First-principles data

hydroxylated (-111) surface of monoclinic HfO2 with 2.3 terminal and 2.3 bridging OH groups per nm², surface Hf atom (bonded to 6 O, and to N of the adsorbate; 1.5 Å below the adsorbate-free surface's top heavy atom) beside intact adsorbed SiH(NMe2)3, areal coverage of 0.76 per square nanometer by r2SCAN ΔSCF on r2SCAN+rVV10 geometries (remark: its lab check passed, but had no case like this; less sure for a transition metal in a compound) => hafnium 4f7/2 core-electron binding energy shift (ΔCEBE) from the same level in the substrate 0.19 eV, Hf 4f7/2 initial-state shift vs. the substrate line 0.17 eV, Hf 4f7/2 final-state shift vs. the substrate line 0.02 eV